Simulation summary

monoclinic Y₅S₇ (C2/m) by r2SCAN, for the best-conducting or the mean polarisation => energy ħω_pl of the lowest plasma resonance (highest-conductivity or mean polarisation) 1.23 eV
trigonal Ti₄CCl₄ (P3̄m1) by r2SCAN, for the best-conducting or the mean polarisation => energy ħω_pl of the lowest plasma resonance (highest-conductivity or mean polarisation) 8.28 eV
tetragonal LiRh₂P₂ (I4/mmm) by r2SCAN, for the best-conducting or the mean polarisation => energy ħω_pl of the lowest plasma resonance (highest-conductivity or mean polarisation) 21.90 eV
tetragonal ThGeS (P4/nmm) by r2SCAN+rVV10, for the best-conducting or the mean polarisation (remark: above a zero of ε1 at 1.61 eV that is too damped to count) => energy ħω_pl of the lowest plasma resonance (highest-conductivity or mean polarisation) 16.88 eV
β-LiPb (Pm3̄m) by r2SCAN+rVV10, for the best-conducting or the mean polarisation => energy ħω_pl of the lowest plasma resonance (highest-conductivity or mean polarisation) 12.82 eV
cubic ThHf₂W₂Al₁₈ (Fd3̄m) by r2SCAN, for the best-conducting or the mean polarisation (remark: above a zero of ε1 at 0.93 eV that is too damped to count) => energy ħω_pl of the lowest plasma resonance (highest-conductivity or mean polarisation) 17.02 eV
Li19Cu6Cl17 (Cmmm) by r2SCAN, for the best-conducting or the mean polarisation (remark: above a zero of ε1 at 1.50 eV that is too damped to count) => energy ħω_pl of the lowest plasma resonance (highest-conductivity or mean polarisation) 17.35 eV
Hf4C2NCl2 (P-3m1) by r2SCAN+rVV10, for the best-conducting or the mean polarisation => energy ħω_pl of the lowest plasma resonance (highest-conductivity or mean polarisation) 2.21 eV